Calculated properties

Q: What does r²SCAN+rVV10 and r²SCAN give for orthorhombic Ag2BaGeSe4 (I222, No. 23)?
A: The stiffness coefficient c44 is 13.9 GPa, the stiffness coefficient c55 is 16.0 GPa and the stiffness coefficient c66 is 23.2 GPa.